When the oxygen vacancy near the interface of a HfO2/SiO2 bilayer on (001)-oriented Si0.5Ge0.5 strained to the lattice parameter of Si (0.3 Å into the Si0.5Ge0.5 from interface 1, the upper (001) face of Si0.5Ge0.5 against SiO2, total charge 0, reaction: Si-Si + HF → Si-F + H-Si) is calculated with r2SCAN (remark: one path at one site in one model; an end point may not be fully relaxed; the path dips below its start; not checked against measurements), the energy of the initial state with respect to the neutral site plus free HF is 0.32 eV.